Task: estimate the rev-vdW-DF2 on r2SCAN+rVV10 geometries result for isolated Cr atom on a suspended pristine 1T-TiS2 monolayer (remark: the same calculation in r2SCAN+rVV10 missed its lab check).
Answer: −ΔE_ads at the most stable site, relative to the free atom 3.47 eV and saddle-point energy for passing through, measured from the free-atom limit -1.65 eV

Q: What does DFT (r2SCAN) give for the B-N pair (interstitial B and interstitial N) in Cu (space group Fm-3m) (108-site supercell, 1.37 Å apart, sharing 3 host neighbours, B beside 6 Cu, N beside 4 Cu) (remark: not checked against measurements; the lone B has another site of nearly the same energy)?
A: The E_bind (> 0 attractive, < 0 repulsive) is 0.331 eV.

Q: What does RPBE on rescaled r2SCAN geometries give for the Ti_Al–S_Al pair (with S off-center) in aluminium (Al) (space group #225) (supercell of 108 sites, pair distance 2.42 Å, ideal sites 2.82 Å apart, 4 shared host neighbours, S with 5 neighbouring Al) (remark: the same calculation in r2SCAN missed its lab check on indium's pairs in Cu and Ag; takes r2SCAN's k-mesh correction, which is too large for this functional; may include binding to the vacancy beside S; the interaction reaches far, so further shells and periodic images may matter)?
A: The E_bind (> 0 attractive, < 0 repulsive) is 0.142 eV.

Q: What does RPBE on r2SCAN+rVV10 geometries give for one Sr atom on a free-standing 1H-MoS2 sheet with a MoS3 vacancy complex cut from the top side, three S neighbours of the missing Mo being absent (remark: the same calculation in r2SCAN+rVV10 missed its lab check)?
A: The −ΔE_ads at the most stable site, relative to the free atom is 3.36 eV, the saddle-point energy for passing through, measured from the free-atom limit is -1.19 eV, the energy change from an adatom on the pristine sheet to the most stable site is -2.82 eV and the saddle-point energy for permeation through the sheet, relative to an adatom on the pristine sheet is -0.64 eV.

Task: estimate the rev-vdW-DF2 on r2SCAN+rVV10 geometries result for one Cs atom on a free-standing octahedral (1T) PtS2 monolayer missing one S atom from its upper face (remark: the same calculation in r2SCAN+rVV10 missed its lab check).
Answer: −ΔE_ads at the most stable site, relative to the free atom 3.05 eV and saddle-point energy for passing through, measured from the free-atom limit 3.26 eV

Q: What does r2SCAN+rVV10 give for one iridium atom on an unsupported hexagonal BN monolayer with a 21.8° tilt boundary of five- and seven-membered rings, with B-B bonds (remark: this method missed its lab check)?
A: The −ΔE_ads at the most stable site, relative to the free atom is 3.32 eV, the saddle-point energy for passing through, measured from the free-atom limit is -0.52 eV, the energy of the Ir atom at its global minimum site, bulk Ir as reference is 4.26 eV, the E_f of the penetration transition state (μ_Ir = bulk Ir) is 7.06 eV, the energy change from an adatom on the pristine sheet to the most stable site is -2.26 eV and the saddle-point energy for permeation through the sheet, relative to an adatom on the pristine sheet is 0.55 eV.

Q: What does r2SCAN+rVV10 give for one Sn atom on free-standing monolayer 1H-MoS2 with a 21.8° tilt boundary of pentagons and heptagons, with Mo-Mo bonds (remark: this method missed its lab check)?
A: The −ΔE_ads at the most stable site, relative to the free atom is 3.54 eV, the saddle-point energy for passing through, measured from the free-atom limit is -0.67 eV, the energy of the Sn atom at its global minimum site, bulk Sn as reference is -0.15 eV, the E_f of the penetration transition state (μ_Sn = bulk Sn) is 2.72 eV, the energy change from an adatom on the pristine sheet to the most stable site is -2.35 eV and the saddle-point energy for permeation through the sheet, relative to an adatom on the pristine sheet is 0.52 eV.

Q: What does RPBE on r2SCAN+rVV10 geometries give for one Al atom on free-standing graphene with a divacancy whose 4 rim atoms are each terminated by one H (remark: the same calculation in r2SCAN+rVV10 missed its lab check)?
A: The −ΔE_ads at the most stable site, relative to the free atom is 0.75 eV, the saddle-point energy for passing through, measured from the free-atom limit is 0.81 eV, the energy change from an adatom on the pristine sheet to the most stable site is -0.10 eV and the saddle-point energy for permeation through the sheet, relative to an adatom on the pristine sheet is 1.46 eV.